* ZnGaNO(010) (Pmc2_1), 16.7 Å film: LAK (remark: doubtful: it includes the strain energy of another functional's geometry) surface energy 1.53 J/m²
* Mn4AlC2As(11-20) (P-6m2), 4.4 Å film: DFT-PBEsol surface energy 2.18 J/m²
* MgGa2SiN4 (I-42m), (100) surface, 9.1 Å film: N12 (remark: doubtful: it includes the strain energy of another functional's geometry) surface energy 3.26 J/m²
* NbNiSi(001) (Pnma), 10.5 Å film: DFT-r2SCAN surface energy 2.87 J/m²
* Zn2OS(110) (I-42d), 3.5 Å film: SevenNet-0 (machine-learned potential) surface energy 0.36 J/m²
* hexagonal La2O3(10-11), 11.8 Å film: PBEsol+D3 surface energy 1.77 J/m²
* VMoC(11-20) (P3m1), 7.4 Å film: HSEsol (remark: doubtful: it includes the strain energy of another functional's geometry) surface energy 3.89 J/m²
* HfNb2Sb(001) (Cmcm), 7.1 Å film: DFT-PBEsol surface energy 2.03 J/m²
* FeCo2Pt(100) (I-4m2), 5.4 Å film: DFT-r2SCAN surface energy 2.30 J/m²
* Hf5MnRh4(101) (P4/mmm), 9.4 Å film: r2SCAN+rVV10 (remark: doubtful: it includes the strain energy of another functional's geometry) surface energy 2.85 J/m²
* LuHOSe(100) (P2_1/m), 10.1 Å film: DFT-r2SCAN surface energy 0.54 J/m²
* PdAsS(001) (P2_13), 11.8 Å film: WC (remark: doubtful: it includes the strain energy of another functional's geometry) surface energy 0.63 J/m²